DFT results

1. Ge1 Rb2 Se1 Te1 (P2_1/m): PBEsol transverse speed of sound in a polycrystal 1.199 km/s, elastic Debye temperature 118.6 K
2. Co1 Cu1 (Pm-3m): PET-OMat-S (machine-learned potential) energy of formation 0.26 eV/atom
3. Co3 Cu8 Ni1 (P-3m1): HSE06 volume 12.0 Å³/atom
4. Ag1 Ga4 La1 Mg1 (P4/mmm): PET-OMAD-S (machine-learned potential) volume 20.5 Å³/atom